Simulation summary

AlH5Rb2 in No. 123, lattice parameters set to Cs2AlH5 values by PET-OMAD-S (machine-learned potential) → softest optical mode frequency at q = 0 (negative if unstable) 55.04 1/cm
Cd2MgTe3 in Imm2 by DD-r2SCANH → calculated band gap E_g 2.52 eV
HfNiRuZn in No. 47 by rSCAN → DOS within ~0.2 eV of E_F 0.203 states/eV per atom, average band velocity magnitude at E_F 4.430 10⁵ m/s
Al2InPSb2 in No. 8 by PET-MAD-S 1.6 (machine-learned potential) → average volume per atom 28.0 Å3/atom